DFT results

compound; symmetry; theory; result
LaAmZr2O7; Imma; r²SCAN shifted to the HSE06 gap; "refractive index at 589 nm (along a) 2.06; refractive index at 589 nm (along b) 2.01; refractive index at 589 nm (along c) 2.02"
Zn2MnV3O8; C2/m, #12; r²SCAN+U; magnetic moment 0.43 μB per atom
YScNi2; Fm-3m, #225; r2SCAN meta-GGA; "mean Bader charge (Y) 1.50 e; mean Bader charge (Sc) 1.47 e; mean Bader charge (Ni) -1.48 e"
Ca2AgZn16; R3m; r2SCAN meta-GGA; "wavelength (dip in reflectance) 600 nm; reflectance (dip in reflectance) 66 %"
TaNbV2O6; R3, #146; r²SCAN+U; "quadrupole coupling size (Nb) 65.8 MHz; highest NQR line (Nb) 10.9 MHz"
Sc2PtIn8; P4/mmm; r2SCAN meta-GGA; "shear modulus 24.7 GPa; Young's modulus 66.6 GPa; Poisson ratio 0.35; density 8.08 g/cm³; hydrostatic bulk modulus 73.3 GPa; universal anisotropy index 0.25"
Sc2Ni21B6; Fm-3m; r2SCAN meta-GGA; "unscreened plasma energy of free electrons 2.90 eV; lowest plasmon 9.71 eV; plasmonic quality −ε1/ε2 at 633 nm 0.16; sunlight absorbed by an opaque piece 39 %; daylight through a 10 nm film 26 %; mean interband ε2 from 800 to 2500 nm 54"
Ba3Rh2Sn3; Cmcm; r2SCAN meta-GGA; "reflectance (450 nm) 42 %; reflectance (550 nm) 43 %; reflectance (633 nm) 49 %; reflectance (650 nm) 49 %"
ordered VW0.8Mo0.2; P4/mmm, #123; r2SCAN meta-GGA; "nearest neighbours (V–Mo) 2.65 Å; nearest neighbours (V–W) 2.65 Å"
IrIn4S; Imma, #74; HSE06 hybrid DFT; calculated band gap with spin-orbit coupling 0.00 eV
K2Nd2PaSe6; C2/m, #12; r²SCAN+rVV10; volume 32.8 Å³ per atom
Na2HgPb; Cmcm, #63; r2SCAN meta-GGA; "states at the Fermi level per eV per atom of its element (Hg 5d) 0.006; states at the Fermi level per eV per atom of its element (Pb 6s) 0.018; states at the Fermi level per eV per atom of its element (Pb 6p) 0.53"
Cu4GeS4; P2_1/c, #14; r2SCAN meta-GGA; "mean Bader basin volume (Cu) 13.3 Å³; mean Bader basin volume (Ge) 13.8 Å³; mean Bader basin volume (S) 22.3 Å³"
Mg2Rh5SiB2; P4/mbm, #127; r2SCAN meta-GGA; "mean Bader basin volume (Mg) 5.2 Å³; mean Bader basin volume (Rh) 17.5 Å³; mean Bader basin volume (Si) 10.9 Å³; mean Bader basin volume (B) 7.4 Å³"
BaSrMg2; P4/mmm; r2SCAN meta-GGA; formation energy -0.05 eV per atom
LiPrSn; P63mc; r2SCAN meta-GGA; "reflectance (450 nm) 38 %; reflectance (550 nm) 44 %; reflectance (633 nm) 50 %; reflectance (650 nm) 50 %"